First-principles data

Q: What does PBEsol give for the (0001) surface plane of Cu2NiMg4 (space group #166) (film thickness 14.0 Å)?
A: The density of states N(E) averaged over approximately EF ± 0.2 eV is 0.487 states/eV per atom.

Task: estimate the HSE06 result for a F-on-O substitution in iron(III) vanadate (space group #119) (1 out of 16).
Answer: calculated largest Eg near the Fermi energy 2.080 eV, calculated gap between the highest occupied and lowest unoccupied levels 0.484 eV, M_tot per cell 1 μB and highest spin moment of any atom 4.107 μB
In the lab, undoped FeVO4 (P-1) shows an optical gap of 2.1 eV.

Task: estimate the PBEsol result for NiPt2Fe2Mn (space group #123) (remark: not the ground state).
Answer: density of states N(E) averaged over approximately EF ± 0.2 eV 0.858 states/eV per atom, spin polarisation near the Fermi level -42.21 % and highest spin moment of any atom 3.504 μB

Task: estimate the HSE12s result for the (110) surface plane of Mo4W3Ta4 (space group #12) (film thickness 13.3 Å).
Answer: vacuum work function 4.58 eV